sinoite (Si2N2O), Al–H complex (Al_{Si}–H_{i}), lowest-energy configuration for each charge state | DFT-r2SCAN (remark: the pair may not be bound; not checked against measurements) | trap level Et − Ev (0/2−) 4.04 eV | pressure coefficient of the (0/-2) charge transition level with respect to the valence band edge 30 meV/GPa | d[EC − ε(0/-2)]/dP 37 meV/GPa